Simulation summary

We ran LDA on the neutral Va_Al defect in Fe3Al2Si (space group P6_3/mmc) (36-atom simulation cell) and found that its N(E) within ~0.4 eV of E_F is 0.698 states/eV per atom, its spin polarization near the Fermi level is -39.68 %, its total magnetization of the cell is 27.81 μ_B and its largest on-site spin moment is 1.704 μ_B. When the Ge_In defect in Mg2AuIn (space group P4/mmm) (1 out of 8) is calculated with r2SCAN (remark: doubtful: the k-mesh, or the interpolation on it, may be too coarse), the unit cell dimension a is 3.348 angstrom and the cell parameter along the c axis is 7.044 angstrom. We ran PBEsol on a film with its surfaces parallel to the (001) planes of Pd2Au4In3 (thickness ≈ 8 Å, indices referred to the ordered cell, Sn substituted for the outermost In) and found that its mean nearest-neighbor separation is 2.711 angstrom, its thickness d from the bottommost to the topmost atom is 6.918 angstrom and its d_NN between a substituted site and the rest of the film is 2.748 angstrom. When the Cr_Fe defect (site 3 of 5) in Fe14AlSi (space group P4/mmm) (1 out of 28) is calculated with r2SCAN+rVV10 (remark: doubtful: it includes the strain energy of another functional's geometry), the substitution energy E_sub is 0.7 eV. When Zn substituting for Au in Ba2AuCu (space group Pmc21) (1 in 8) is calculated with HSE06, the N(E) within ~0.4 eV of E_F is 0.556 states/eV per atom. We ran EV93 on Li substituting for Nb (3-fold site) in Ba5Nb4O15 (space group P-3m1) (1 in 4) and found that its total magnetization of the cell is 2.014 μ_B and its largest on-site spin moment is 0.552 μ_B. We ran HISS on NaCuBrI (space group P3m1) and found that its theoretical min. direct gap is 3.418 eV. We ran PBEsol on Ti3W (space group Cmcm) and found that its N(E) within ~0.2 eV of E_F is 1.529 states/eV per atom.